{"compound": "intermetallic TiAl5", "space_group": "R-3c, no. 167", "method": "AM05", "remark": "doubtful: it includes the strain energy of another functional's geometry", "enthalpy of formation [eV/atom]": -0.21}
{"compound": "Lu10PN", "space_group": "P2/m", "method": "PBEsol", "enthalpy of formation [eV/atom]": -0.48}
{"compound": "As4S5", "space_group": "P2_1, no. 4", "method": "r²SCAN+D3(BJ)-ATM", "enthalpy of formation [eV/atom]": -0.18}
{"compound": "ordered Sc2S0.5Se2.5", "space_group": "C2/m, no. 12", "method": "HSE06", "enthalpy of formation [eV/atom]": -1.91}
{"compound": "intermetallic InSc2Zr", "space_group": "P4/mmm, no. 123", "method": "WC", "enthalpy of formation [eV/atom]": -0.29}
{"compound": "molybdenum nickel phosphide MoNi2P2", "space_group": "P-3m1, no. 164", "method": "MACE-MPA-0 (machine-learned potential)", "enthalpy of formation [eV/atom]": -0.45}
{"compound": "Ti4SnS5Se5", "space_group": "P3m1, no. 156", "method": "optB88-vdW", "remark": "doubtful: it includes the strain energy of another functional's geometry", "enthalpy of formation [eV/atom]": -1.13}
{"compound": "Ag2HgSiS4", "space_group": "Pmn2_1, no. 31", "method": "MACE-MPA-0 (machine-learned potential)", "enthalpy of formation [eV/atom]": -0.35}
{"compound": "YVO4", "space_group": "I41/amd", "method": "RPA@r²SCAN", "enthalpy of formation [eV/atom]": -3.17}
{"compound": "intermetallic Ca6Mg3CdAl2", "space_group": "I4mm, no. 107", "method": "PBEsol", "enthalpy of formation [eV/atom]": -0.17}
{"compound": "rubidium chromium sulfide RbCrS2", "space_group": "R3m, no. 160", "method": "MS-PBEl", "enthalpy of formation [eV/atom]": -0.98}
{"compound": "ordered AlP0.75As0.25", "space_group": "P3m1, no. 156", "method": "rSCAN", "enthalpy of formation [eV/atom]": -0.73}
{"compound": "intermetallic CsIn2", "space_group": "Imma, no. 74", "method": "HSE06", "enthalpy of formation [eV/atom]": -0.10}
{"compound": "intermetallic NbPtGa", "space_group": "F-43m, no. 216", "method": "r2SCAN", "enthalpy of formation [eV/atom]": -0.73}
{"compound": "Sr2Zn4AlInSi2", "space_group": "C2", "method": "vdW-DF-C09", "enthalpy of formation [eV/atom]": -0.33}
{"compound": "Zr2ZnAl", "space_group": "Pmmm", "method": "MS-B86bl", "enthalpy of formation [eV/atom]": -0.37}
{"compound": "potassium lithium magnesium oxide KLiMg3O4", "space_group": "Cm, no. 8", "method": "RPA@r²SCAN", "enthalpy of formation [eV/atom]": -2.54}
{"compound": "In2AlP2As", "space_group": "I-4m2", "method": "SG4", "enthalpy of formation [eV/atom]": -0.24}
{"compound": "lithium niobium telluride LiNbTe2", "space_group": "P6_3/mmc, no. 194", "method": "HSE06", "enthalpy of formation [eV/atom]": -0.81}
{"compound": "ZrTiSe6", "space_group": "Pm", "method": "r²SCAN+D3(BJ)", "enthalpy of formation [eV/atom]": -1.10}
{"compound": "intermetallic PtAl3", "space_group": "P6_3/mmc, no. 194", "method": "MS-B86bl", "enthalpy of formation [eV/atom]": -0.55}
{"compound": "Mo2RhAl", "space_group": "Pmmm", "method": "HSE06", "remark": "doubtful: it includes the strain energy of another functional's geometry", "enthalpy of formation [eV/atom]": -0.29}
{"compound": "Mg3HgS2SeTe", "space_group": "Cm, no. 8", "method": "HSE06", "enthalpy of formation [eV/atom]": -1.06}
{"compound": "BaSrGeSe4", "space_group": "Pm, no. 6", "method": "LDA", "remark": "doubtful: it includes the strain energy of another functional's geometry", "enthalpy of formation [eV/atom]": -1.31}
{"compound": "LaAgO2", "space_group": "P63/mmc", "method": "WC", "enthalpy of formation [eV/atom]": -2.30}
{"compound": "Cd2Zn2STe3", "space_group": "P3m1", "method": "HSE06", "enthalpy of formation [eV/atom]": -0.58}
{"compound": "Zn4S2SeTe", "space_group": "I-42m, no. 121", "method": "OFR2", "remark": "doubtful: it includes the strain energy of another functional's geometry", "enthalpy of formation [eV/atom]": -0.73}
{"compound": "MgZn5Se4Te2", "space_group": "P31m, no. 157", "method": "AM05", "enthalpy of formation [eV/atom]": -0.58}
{"compound": "Li4TiSnO6", "space_group": "C2/m", "method": "RPA@r²SCAN", "enthalpy of formation [eV/atom]": -2.43}
{"compound": "La4Y2O9", "space_group": "P3m1", "method": "r2SCAN", "enthalpy of formation [eV/atom]": -3.71}
{"compound": "Ba3Ca3Bi2SbH3", "space_group": "R32, no. 155", "method": "HSE06", "enthalpy of formation [eV/atom]": -0.89}
{"compound": "intermetallic NbNi6Cd", "space_group": "P4/mmm, no. 123", "method": "r²SCAN+rVV10", "enthalpy of formation [eV/atom]": -0.11}